Simulation summary

DFT (LDA) run on bilayer of α-In2Se3-type Al2Se3 (fourfold side down) midway between AbBcA BaAcB and AbBcA CbBaC stacking, atomic planes listed from the bottom, A/B/C for anions and a/b/c for cations (remark: not checked against measurements; rough, as the gap is nearly or fully closed) finished: energy relative to AbBcA BaAcB stacking = 14.97 meV per unit cell, interlayer spacing between the facing atomic planes = 3.293 Å, electrostatic potential step (vacuum above minus below) = -3248.9 mV